Calculated properties

rutile TiO$_{2}$ with 2 Sc_Ti and 1 V_O per 8-f.u. cell (lowest-energy atomic arrangement found, Imm2 after optimization at zero stress) was studied in r2SCAN+rVV10 (remark: not checked against measurements), where its ECN of Sc equals 6, its maximum displacement of scandium atoms from their ideal sites equals 0.10 Å and its maximum displacement of oxygen atoms from their ideal sites equals 0.16 Å. Within transition-state theory on optB88-vdW//r2SCAN+rVV10, the reaction O-H* + butanal → O-(butanal·H)* on hydroxylated monoclinic ZrO$_{2}$ ($\bar{1}$11) surface with a bridging OH density of 4.5 nm⁻² (in-plane cell area 1.33 nm², pressure of the gas 10 Pa) (remark: r2SCAN+rVV10 missed its lab check on sticking probabilities; includes a rearrangement of the surface) is found to have a log k (base 10, k in s⁻¹) for the surface reaction from the adsorbed state at 250 °C of 5.1. Within optB88-vdW//rev-vdW-DF2, the reaction TiCpCl2* → TiCpCl* + Cl* on N/Ti-terminated TiN(100) (remark: this method puts whole depositions too far uphill) is found to have a reaction energy relative to isolated adsorbed species, without coadsorbate interactions of 0.56 eV. Within ωB97X-D3(BJ), gaseous IrH(CO)4⁻ (doublet, anion of: tetracarbonylhydridoiridium) is found to have a lowest Hirshfeld spin population among the carbonyl ligands of 0.03 and a maximum Hirshfeld spin on an individual carbonyl ligand of 0.65. wurtzite AlN alloyed with Zn and W at 25% and 8.33% of the cation sites, respectively (no applied stress, one SQS realization with cell contents Al$_{32}$Zn$_{12}$W$_{4}$N$_{48}$) was studied in DFT (PBEsol) (remark: the same calculation in HSE06 missed its lab check), where its calculated bandgap (counting any defect levels) equals 0.21 eV. Within r2SCAN meta-GGA, H interstitial in 3:2:1 (In:Ga:Zn) amorphous In-Ga-Zn oxide (174-atom supercell, sample 2) (remark: a learned potential made the glass; not checked against measurements) is found to have a mean energy over all O sites relative to the most stable form found, charge +1 of 0.80 eV and an energy scatter (1σ) over all O sites, charge +1 of 0.38 eV. Within LDA + Kubo-Greenwood on PBEsol geometries, atomic site-swapping disorder in PtSi (space group Pnma) (chemical long-range order 0.76 on a scale from 0 for random to 1 for ordered, stationary atoms, mean over directions) (remark: not checked against measurements; the perfect host distorts too; part may come from the host's own distortion; the lattice partly rebuilt itself on relaxing; a cell changed shape, which a film might not allow) is found to have an electrical resistivity in the T → 0 limit of 202 μΩ·cm. An ordered monolayer of the phosphonic acid C2H7O3P (R-PO(OH)2 → RPO3H* + H*, R = ethyl, H* on a surface anion) on bare anatase TiO2(101) (2.58 molecules per nm², 1 per cell) was studied in optB88-vdW on rev-vdW-DF2 geometries (remark: this kind of calculation missed its lab check; such changes were mostly too negative), where its coating-induced work function change Δφ from the vacuum level shift under flat-band conditions equals -1.60 eV. An In atom (neighbours O at 2.16, 2.18, 2.22, 2.23, 2.46 and 2.53 Å; H at 1.78 Å; nearest metal Zn at 2.97 Å; 1.78 Å from the defect) at interstitial H (charge -1; as H on metal; nearest metals In at 1.8 Å, In at 2.1 Å, Zn at 2.3 Å, In at 3.2 Å and In at 3.3 Å) in non-crystalline In–Ga–Zn oxide with [In]:[Ga]:[Zn] = 5:1:3 was studied in HSE06 on r2SCAN geometries (remark: such values missed their lab check, which had only other elements; a learned potential made the glass; usually not the lowest form at this charge; includes a lasting rearrangement of the glass), where its indium-115 quadrupolar coupling C_Q equals -278 MHz and its quadrupole asymmetry parameter η equals 0.84. Within optB88-vdW//rev-vdW-DF2, the elementary step CH$_{3}$C(CH)CHC(CH$_{3}$)CH$_{2}$O* + O* → CH$_{3}$C(C)CHC(CH$_{3}$)CH$_{2}$O* + OH* on Ru(0001) (remark: the same calculation in rev-vdW-DF2 missed its lab check) is found to have an energy barrier measured from the isolated adsorbed reactants of 1.46 eV. the aqueous cleavage of the Zn-O bond of Zn(OH)(H2O)2-OZn(OH)(H2O)2 (a cluster model of an oxide of In, Ga, Zn or Sn, such as IGZO or ITO) by OH⁻ (3 further explicit waters, etchant at 1 mol/L, hydrolysis) was studied in PBE0-D3(BJ)/SMD//B3LYP-D4 (remark: this method missed its lab check; includes the metal's uptake of water; the metal may hold too few waters; forms with a further bridge, which can be much lower, were left out), where its ΔG(separated reactants → reactant complex) at 25 °C equals -38.5 kJ/mol, its Gibbs energy of the transition state relative to the separated reactants (Zn-O forms and Zn-O breaks, 25 °C) equals 7.7 kJ/mol and its ΔG(separated reactants → product complex) at 25 °C equals -27.3 kJ/mol. Within HSE06 + one-dimensional multiphonon theory, a H interstitial defect complexed with Ga-site Sn in InGaZnO$_{4}$ (space group P2/m) (cation-ordered structure, total magnetic moment 1 μB for q = +1 and 0 μB for q = 0, metastable configuration at q = 0) (remark: one charge is never the lowest (negative U); the pair isn't bound at some charges; one vibration describes it poorly; other routes probably dominate; such values missed their lab check badly, and real capture can be far faster) is found to have a σ$_{n}$(T = 300 K) for direct multiphonon capture of an electron at a defect of charge +1 of 1.1e-16 cm², a σ$_{n}$(T = 150 K) for direct multiphonon capture of an electron at a defect of charge +1 of 4.7e-20 cm², a σ$_{n}$(T = 450 K) for direct multiphonon capture of an electron at a defect of charge +1 of 1.5e-15 cm², a C$_{n}$ (300 K, direct multiphonon capture, defect charge q = +1 before capture) of 2.5e-09 cm³/s and an apparent activation energy for thermally activated electron capture, from σ$_{n}$(T) near 300 K, capture at charge +1 of 0.21 eV.